Computed values

DFT-r2SCAN run on Zr4Ti2WBi in Amm2 finished: calculated density = 8.508 g/cm3, mean nearest-neighbour distance = 2.884 Å, lattice parameter along the a axis = 4.702 Å, lattice parameter b = 7.174 Å, unit-cell parameter c = 9.876 Å, ⟨d_NN⟩ (W site, 14-fold coordination) = 3.216 Å